Calculated properties

the 2nd intermediate of water cleaving the Si–N bond of SiF3–NHCH3 (cluster model, SiCN) in aqueous solution (3 further explicit waters, in pure water, associative path; at this point: adduct) was studied in B3LYP-D4/C-PCM, where its Si–N distance to the leaving group equals 1.738 Å, its silicon–oxygen distance in the new bond equals 1.699 Å and its angle subtended at the central atom by the added group and the leaving group equals 122 °. the first reaction intermediate formed when the H2PO4⁻ ion cleaves the Si-N bond of Si(CH3)2(NH2)-NHSiH3 (a model cluster for SiCN) in aqueous solution (3 further explicit waters, etchant at 1 mol/L, associative path; at this point: adduct) was studied in B3LYP-D4/C-PCM, where its Si–N distance to the leaving group equals 1.761 Å, its silicon–oxygen distance in the new bond equals 1.797 Å and its angle subtended at the central atom by the added group and the leaving group equals 88 °.